Simulation summary

Formula & Case & Theory & Remark & ¹⁷O C_Q [MHz] \\
\hline
amorphous InGaZnO$_4$ & O atom (bonded to 1 In and 3 Zn; 3.11 Å from the defect) at interstitial H (charge -1; as H on metal; nearest metals In at 1.9 Å, Ga at 2.0 Å, Zn at 2.6 Å, Ga at 3.1 Å and Zn at 3.4 Å) & HSE06 on r²SCAN geometries & such values missed their lab check; a learned potential made the glass; usually not the lowest form at this charge & 3.34 \\